First-principles data

At the DFT-r2SCAN level, an O vacancy with added 2 F near the interface of SiO2 on Si0.75Ge0.25(110) strained to Si (z = 0.3 Å into amorphous SiO<sub>2</sub>, with z = 0 at interface 1) (remark: one site in one model; shallow levels aren't counted) shows a charge state stable throughout the band gap of Si<sub>0.75</sub>Ge<sub>0.25</sub> of 0.00 e.